First-principles data

compound; symmetry; case; method; remark; result
WF₆ adsorbed on amorphous HfO₂ with 6.7 F per nm²; -; coverage 0.84 per nm², intact; r2SCAN+rVV10; "one small patch, and a learned potential made the glass; the surface is metastable, as it has a lower form; a bond of the surface opens"; "d_min(F_ads-Hf_surf) 2.09 angstrom; d_min(W_ads-O_surf) 1.80 angstrom; largest W-F bond length change, adsorbed minus free molecule 0.275 angstrom"
hexagonal La2O3; P-3m1; interstitial O, charge +1, spin 1/2, about Ci symmetry, nucleus: La with 7 O at 2.29 to 2.73 Å, 2.6 Å from the atom with the most spin, mean of 2 alike; r2SCAN on HSE06 geometries; this charge is never the stable one; site spin magnetisation (Voronoi-cell integration) -0.001 electrons
cleavage of the SbH₂–SiH₃ bond in gas-phase SbH₂(SiH₃); -; -; CCSD(T)//ωB97X-D3(BJ); not checked against measurements; bond dissociation energy at 0 K 2.40 eV
bixbyite In2O3; Ia-3; F on O's site next to Zn on In's site, charge 0, on the In site with 6 O at 2.13 to 2.23 Å; DFT (r2SCAN); such values missed their lab check, which had only other elements; "initial-state In 3d BE shift vs. pristine bulk (one atom at 2.7 Å from the defect center, lower-valued of 2 distinct environments there) 0.14 eV; initial-state In 3d core-level binding energy shift relative to the pristine crystal for an atom 2.7 Å from the defect center (higher value of 2 inequivalent site types at that distance) 0.20 eV; In 3d binding energy shift relative to defect-free bulk in the initial-state approximation (single atom 3.1 Å from the defect centre) 0.26 eV"
amorphous In-Ga-Zn oxide (In:Ga:Zn = 4:2:3); -; O atom (neighbours In at 2.16 Å (which has 5 O), In at 2.17 Å (6 O), In at 2.20 Å (6 O), In at 2.26 Å (6 O)), defect-free, quenched sample 2; r2SCAN ΔSCF; "not checked against measurements; a learned potential made the glass"; ΔE_B(O 1s) with respect to the pristine-film O average -0.58 eV
reaction Ru(dmpd)2* → Ru(CH3C(CH)CHC(CH2)CH3)(dmpd)* + H* on Ru(0001); -; dmpd: 2,4-dimethylpentadienyl; optB88-vdW//rev-vdW-DF2; "the same calculation in rev-vdW-DF2 missed its lab check; the barrier may be too low, as DFT didn't follow the whole path; no saddle, as the path falls straight to the products"; "barrier along the proposed path, relative to the adsorbed reactant 0.17 eV; energy of the highest point on the proposed path relative to the gas-phase reactant -0.94 eV"
hydroxylated m-ZrO₂(1̄11), bridging OH coverage 4.5 nm⁻²; -; reaction O-H* + HfCp2Me2 → O-Hf(C5H5)2Me* + CH4 (HfCp2Me2 = bis(cyclopentadienyl)dimethylhafnium), 1.33 nm² cell; ωB97M-V//r2SCAN+rVV10; not checked against measurements; "ΔE_rxn (separated reactants → adsorbed products) -2.67 eV; overall reaction energy, separated reactants to separated products -2.59 eV; product desorption energy 0.08 eV"
gas-phase silylation Ru(C2H5)Cp(CO)2 + SiH4 → Ru(C2H5)(SiH3)(CO)2 + CpH; -; -; transition-state theory with Eckart tunneling on ωB97M-V//ωB97X-D3(BJ); not checked against measurements; "log₁₀ of the second-order rate constant (cm³ molecule⁻¹ s⁻¹) in the infinite-pressure limit at 100 °C -39.7; log₁₀ of the second-order rate constant (cm³ molecule⁻¹ s⁻¹) in the infinite-pressure limit at 200 °C -34.2; log₁₀ of the second-order rate constant (cm³ molecule⁻¹ s⁻¹) in the infinite-pressure limit at 300 °C -30.5; log₁₀ of the second-order rate constant (cm³ molecule⁻¹ s⁻¹) in the infinite-pressure limit at 400 °C -27.9"
SiFI adsorbed on Si-terminated tetragonal MoSi2(112); -; -; rev-vdW-DF2; "this method missed its lab check; some starts fell apart, so it may be short-lived"; ΔE_form (ref. HF(g), SiH₄(g), HI(g), H₂(g)) -2.64 eV
a parallel bilayer of WS2 sliding from AbA BcB to AbA CaC stacking; -; at -2% biaxial strain, sites lettered from the bottom, anions in capitals; r2SCAN+rVV10; not checked against measurements; "γ_DW (shear, Frenkel-Kontorova) 0.989 eV/nm; tensile-type domain boundary energy (Frenkel-Kontorova) 1.580 eV/nm; tensile domain wall width (Frenkel-Kontorova model) 7.81 nm"
gas-phase dissociation [(AlI3)2]⁻ (rearranged) → AlI3⁻ + AlI3; -; -; ωB97M-V//ωB97X-D3(BJ); not checked against measurements; 0 K dissociation energy 1.50 eV
nickel monosilicide; Pnma; MnP-type structure, axes b < a < c, in tension along [001], other stresses relaxed; DFT (PBEsol); "not checked against measurements; the functionals may not fail in the same way; not well converged with the k-mesh, so an early peak may not be real"; nominal tensile strain at the stress maximum 5.0 %
hydroxylated wurtzite ZnO(0001) surface with 5.6 OH per nm² in bridge sites; -; "surface O atom (bonded to H and Zn, and to Zr of the adsorbate; donating an H bond to O; 0.5 Å above the adsorbate-free surface's top heavy atom) beside the adsorbed product of the step O-H* + Zr(NMe2)4 → O-Zr(NMe2)3* + HNMe2, coverage 0.92 per nm²"; PBEsol ΔSCF on r2SCAN+rVV10 geometries; "its lab check passed, but had no case like this; the slab has an unscreened polarization field; the slab's own field lowers the top's lines by roughly 0.2 eV against the substrate's; the product may have lower forms"; "E_B(O 1s) (adsorbate-free surface E_vac = 0, calibrated to one experimental line) 534.29 eV; O 1s chemical shift referenced to the substrate's own O 1s line 0.77 eV"
gaseous BMe(NEtMe)⁺; -; singlet, cation of: (ethylmethylamido)(methyl)boron; ωB97X-D3(BJ); -; zero-point energy E_ZP 4.138 eV
a-In–Ga–Zn–O with cation ratio In:Ga:Zn = 5:1:3; -; "O atom (neighbours Zn at 1.97 Å (which has 4 O), In at 2.13 Å (5 O), In at 2.22 Å (4 O), In at 2.35 Å (6 O); 2.66 Å from the defect) at an O vacancy (charge 0; the missing O was bonded to 3 In and 1 Ga; nearest metals In at 2.0 Å, In at 2.1 Å, In at 2.3 Å, Ga at 2.6 Å and In at 3.5 Å), 1 eV broadening, energy scale calibrated to ZnO's measured peak"; LAK with a full core hole on r2SCAN geometries; "such values missed their lab check; a learned potential made the glass; it may ionize in a larger cell"; "O K-edge absorption onset at a cross section of 0.25 Mb 530.99 eV; intensity-weighted mean energy of the O K-edge absorption (528–548 eV) 538.14 eV; O K-edge XAS peak position (1st of 2 peaks) 533.7 eV; energy of the 2nd of 2 peaks in the O K-edge XANES 535.4 eV"
B2 ruthenium aluminide; -; Be on the Ru site (Be_Ru); DFT (r2SCAN); not checked against measurements; "defect relaxation volume -1.4 Å3; slope of the defect formation energy versus biaxial strain in the (001) plane (tensile positive) 21 meV/%; dE_f/dε (uniaxial stress ∥ [100], tensile ε > 0) 7 meV/%"
reaction MoHCp(CO)2* → MoCp(CO)2* + H* on Mo(110); -; -; r2SCAN+rVV10//rev-vdW-DF2; this method puts whole depositions too far uphill; surface reaction energy ΔE, each adsorbate in its own cell -0.42 eV
[Ga(C₃H₄N₂)(OH)(H₂O)₄]²⁺(aq); -; "octahedral, singlet, ligand bound by 1 ring N, protonated at ring N; ligand, in any protonation state: pyrazole"; ωB97M-V/SMD//B3LYP-D4 with no outer waters; -; "HOMO energy -10.127 eV; ε_LUMO (orbital may be diffuse) 0.280 eV; solvation energy ΔE_solv in implicit solvent -893.7 kJ mol⁻¹; total dipole moment (COM origin) 10.64 D"
Dy2O3; Ia-3; boron incorporated on the dysprosium sublattice, Wyckoff 8a site, 6-fold coordinated by O, mean neighbour distance 2.28 Å; r2SCAN with HSE06 band edges; "an unsure finite-size correction; the carriers may be the host's own; a charge may not be stable; the host's gap may be too narrow; the carriers probably lie mostly on the host's atoms; 4f levels left out"; "E(4+/3+) - E_VBM 0.54 eV; E_CBM - E(4+/3+) 4.91 eV"
gaseous Cu(OAc); -; name: (acetato)copper; ωB97M-V//ωB97X-D3(BJ); "not checked against measurements; the double hybrid and the other functionals disagree"; "vertical ionization energy 8.93 eV; ionization energy (adiabatic) 8.51 eV"
amorphous InGaZnO4 of low density (5.24 g/cm³); -; "O atom (bonded to 2 In and 1 Zn; 3.59 Å from the defect) at an O vacancy holding one H (charge -1; as H on metal; the missing O was bonded to 2 In and 2 Zn; nearest metals In at 1.7 Å, Zn at 1.8 Å, In at 2.1 Å, Zn at 2.3 Å and Ga at 3.4 Å)"; LAK on r2SCAN geometries; "such values missed their lab check; a learned potential made the glass; it may ionize in a larger cell; metals trap two of the electrons, and in HSE06 such forms are almost never as stable as charge +1"; ¹⁷O QCC (C_Q) 4.30 MHz
a-In–Ga–Zn–O with cation ratio In:Ga:Zn = 1:1:2; -; defect-free, quenched sample 5; HSE06 ΔSCF on r2SCAN geometries; "such values missed their lab check; a learned potential made the glass"; "Δ[E_B(O 1s) − E_B(In 3d)] (mean binding energies, relative to crystalline In₂O₃) 0.19 eV; shift of the average ΔBE (O 1s − Ga 2p) from its value in crystalline β-Ga₂O₃ -0.26 eV; Δ[E_B(O 1s) − E_B(Zn 2p)] (mean binding energies, relative to crystalline ZnO) -0.30 eV"
H-terminated Si(001)-(2×1); -; "reaction Si2H6(g) + H* → Si2H5* + H2(g) (exchange with a surface group; the molecule's Si atom gives one of its own H atoms to the leaving group, and takes the surface's) at a surface Ge atom next to Si, 2.36 nm² cell"; r2SCAN+rVV10; not checked against measurements; "ΔE_ads before reaction (negative if bound) -0.34 eV; reaction energy ΔE, separated reactants → separated products -0.44 eV; reaction energy excluding product desorption (separated reactants to adsorbed products) -0.48 eV; E_des of the gaseous product 0.05 eV"
reaction Ni(Me-amd)2(g) → Ni(s) + HMe-amd(g) + CH3NC(CH3)NCH2(g); -; HMe-amd: N,N'-dimethylacetamidine, Me-amd: N,N'-dimethylacetamidinate; rev-vdW-DF2; this method missed its lab check, putting depositions too far uphill; "ΔE_rxn (electronic) 0.25 eV; free energy of reaction, ΔG_r, at 200 °C and a partial pressure of 1 bar for each gas -0.57 eV; free energy of reaction, ΔG_r, at 300 °C and a partial pressure of 1 bar for each gas -0.73 eV; free energy of reaction, ΔG_r, at 400 °C and a partial pressure of 1 bar for each gas -0.89 eV"
Au₂Ca₅; C2/c; r2SCAN structure, axes b < c < a; PBEsol + Boltzmann transport with a constant mean free path; not checked against measurements; "transverse orbital magnetoresistance ratio averaged over three axes for field times mean free path of 100 T nm 4.4 %; transverse orbital magnetoresistance ratio averaged over three axes for field times mean free path of 1000 T nm 90 %; longitudinal orbital MR (three-axis average, field × mean free path = 100 T nm) 2.9 %; longitudinal orbital MR (three-axis average, field × mean free path = 1000 T nm) 46 %"
bare NiAl(110); -; Al atom (bonded to 3 C, and to 2 Ni and Al of the surface) of intact adsorbed AlEt3, coverage 1.08 per nm²; r2SCAN on r2SCAN+rVV10 geometries; -; "Bader effective charge of aluminum in the ground state 2.05 e; Bader charge on Al in the core-hole state, including the charge of the hole 1.44 e; adsorbate's uptake of Bader electrons in response to core ionisation (overstates the charge transfer) 1.15"
cubic BAs; F-43m; La on B's site; hybrid DFT (HSE06); "not converged with the cell's size; less sure for a partly filled d or f shell"; "E(1+/0) - E_VBM 0.37 eV; E_CBM - E(1+/0) 1.46 eV"
α-AlF3(01-12) with one added AlF3 unit; -; reaction Al* + CO(g) → Al(CO)* at the added Al atom (originally bonded to 5 F), 1.92 nm² cell; RPBE//r2SCAN+rVV10; "not checked against measurements; a state may be metastable"; reaction energy of the ligand's uptake 0.03 eV
bare (101) surface of anatase TiO₂; -; "surface Ti atom (bonded to 5 O, and to Cl of the adsorbate; 0.7 Å below the adsorbate-free surface's top heavy atom; one of 3 alike) beside the adsorbed product of the step HfCl4 → HfCl3* + Cl*, coverage 0.86 per nm²"; PBEsol ΔSCF on r2SCAN+rVV10 geometries; "its lab check passed, but had no case like this; its calibration, in a metal, may not carry over; the product may have lower forms; less sure, as electrons probably drifted into a level that the hole pulls down; less sure for a transition metal in a compound"; E_B(Ti 2p3/2) (adsorbate-free surface E_vac = 0, calibrated to one experimental line) 463.02 eV
an extra Co atom in amorphous Si3N4; -; mean over cells' lowest sites; HSE06 on r2SCAN geometries; "not checked against measurements; a learned potential made the glass; the guest binds to a flaw of the glass in some cells"; "E(2+/1+) - E_VBM 1.65 eV; E(1+/0) - E_VBM 2.25 eV"
molybdenite (molybdenum disulphide); P6₃/mmc; F–N complex (F_S–N_S), 2H polytype, at the measured lattice, charge 0, atom: N with 3 Mo at 1.97 to 1.98 Å and 1 F at 2.41 Å, part of the defect; HSE06 ΔSCF on r2SCAN geometries; such values missed their lab check; N 1s core-level shift with respect to N_S in the -1 charge state 0.76 eV
electron-induced ion-pair dissociation of gaseous Co(CO)(NO)(N₂) into N₂⁺ and Co(CO)(NO)⁻; -; -; PBE0-D3(BJ)//ωB97X-D3(BJ); not checked against measurements; thermochemical reaction threshold ΔE(0 K) 14.85 eV